ZrPtAl2 (space group Pnma); r2SCAN meta-GGA; electric field gradient (EFG) V$_{zz}$ at platinum nuclei -7.03 ×10²¹ V/m²; (V$_{xx}$ − V$_{yy}$)/V$_{zz}$ at the Pt site 0.97